Computed values

compound, space group, system, theory, result
barium hafnium oxide (Ba₄Hf₃O₁₀), "I4/mmm, no. 139", uniaxially strained by -1% along [001], r2SCAN meta-GGA, total energy per atom referenced to zero strain 1.254 meV per atom; σ_uniaxial (tensile > 0) -2.386 GPa
chromium boride (Cr₅B₃), "I4/mcm, no. 140", under biaxial strain of +1.5% in the (001) plane, PET-MAD-S 1.6 (machine-learned potential), total energy per atom referenced to zero strain 6.336 meV per atom; mean in-plane stress (negative in compression) 7.372 GPa